Crystal; System; Functional; Remark; Result
(110) face of bare molybdenum; ordered monolayer of the amine C8H19N (R-NH2 → RNH2*, R = octyl); optB88-vdW on rev-vdW-DF2 geometries; "not checked against measurements; a small difference, which magnifies errors"; "ΔE_rxn per additional molecule for a coverage change from 3.58 to 4.09 nm⁻² (exothermic if negative) -1.3 eV; ΔE_rxn per additional molecule for a coverage change from 4.09 to 4.77 nm⁻² (exothermic if negative) -1.6 eV"
the reaction acac* → CH3C(O)CHC(CH2)O* + H* on Pt(111); acac: acetylacetonate; RPBE//rev-vdW-DF2; not checked against measurements; energy of reaction with all species adsorbed separately -0.11 eV
isolated neutral Pd–Ba atom pair; state: lowest found, energy reference: free atoms; scalar-relativistic MP2; not checked against measurements; energy relative to the separated atoms at R = 2.2 Å -2.501 eV
the reaction N(CH3)2* + NH3* → HN(CH3)2* + NH2* on Mo/N-terminated β-Mo2N(001); -; rev-vdW-DF2; -; "breaking N-H bond distance at the TS 1.30 Å; dTS(N-H), forming bond 1.30 Å; magnitude of the imaginary vibrational wavenumber at the saddle point, slab kept rigid 1044 cm^-1; q_ads(TS), net Bader charge -0.49 e; ΔE_ZPE‡ for the forward reaction -0.12 eV"
model native oxide of Cu: Cu2O(100), bridging OH coverage 5.6 per nm²; reaction OH* + AcOH → OAc* + H2O (AcOH = acetic acid), 1.43 nm² surface unit cell, gas-phase pressure of 10 Pa; transition-state theory on optB88-vdW//r2SCAN+rVV10; r2SCAN+rVV10 missed its lab check on sticking probabilities; "Arrhenius parameter Ea for the rate constant from the adsorbed state at 250 °C 0.46 eV; base-10 logarithm of the unimolecular rate constant from the adsorbed state in s⁻¹ at 250 °C 8.1; lg(k_rev/s⁻¹), T = 250 °C 11.8; lg of the reactive collision probability at the surface at 250 °C -1.5"
gas-phase dissociation ZnMe(OCH2CF3)⁻ → Zn(OCH2CF3) + CH3⁻; -; ωB97M-V//ωB97X-D3(BJ); not checked against measurements; fragmentation energy at 0 K 3.35 eV
clean Si(100)-p(2×2) surface with asymmetric dimers; "In atom (in CH3In; bonded to C, and to 2 Si of the surface) of reacted InMe3 (split into CH3In (on Si) and 2 × CH3 (on Si)), coverage = 0.85/nm2"; PBEsol ΔSCF on r2SCAN+rVV10 geometries; "not checked against measurements; other products may be lower"; ΔCEBE(In 3d5/2) relative to In bonded to 3 C in gas-phase InMe3 -1.18 eV
polar orthorhombic (Pca21) Hf0.5Zr0.5O2 with Ca on 6.25% of the cation sites and compensating vacancies on 3.12% of the O sites; stress-free, one quasi-random Hf15Zr15Ca2O62 cell, uniform polarization reversal with oxygen crossing the cation planes, through Pbcm; r2SCAN+rVV10; not checked against measurements; "energy barrier to polarisation reversal, ΔEb 142.1 meV per formula unit; relative energy of the reversed state (initial state = 0, dopants not redistributed) 1.4 meV per formula unit; half of the polarisation reversal 2P_s along the c-axis 64.1 μC/cm²"
B1-phase GaN with Lu occupying 33.3% of cation sites; stress-free, Ga32Lu16N48 SQS supercell, one configuration; DFT-LDA; not checked against measurements; a-axis lattice constant 4.416 Å
Si DB (Si_3 back-bonded) near SiO2/Si0.75Ge0.25(001), with Si0.75Ge0.25 strained to Si; 0.8 Å into the Si0.75Ge0.25 from interface 2, total charge 0, reaction: Si• + NH3 → Si-NH2 + H; RPBE; "one path at one site in one model; the bonds that change differ from those named; the released atom ends up bonded, not free; not checked against measurements"; ETS relative to neutral DB + NH3(g) 1.80 eV
fragmentation of surface-bound Co(CO)3(NO) into surface-bound Co(CO)3 and NO on silicon-terminated CoSi2(111) with 16.1 predeposited silicon atoms per square nanometer; slab area 1.12 × 10⁻¹⁴ cm² per cell; r2SCAN+rVV10//rev-vdW-DF2; the same calculation in rev-vdW-DF2 missed its lab check on clean surfaces' barriers; "transition-state energy relative to the adsorbed reactant 1.09 eV; reverse reaction barrier with respect to separately adsorbed products 0.79 eV; ETS − E(gas-phase reactant) 0.00 eV"
gas-phase dissociative ionization e⁻ + ZrCl2(NEtMe) → ZrCl2⁺ + NEtMe + 2 e⁻; -; PBE0-D3(BJ)//ωB97X-D3(BJ); not checked against measurements; 0 K thermochemical limit for the reaction 11.22 eV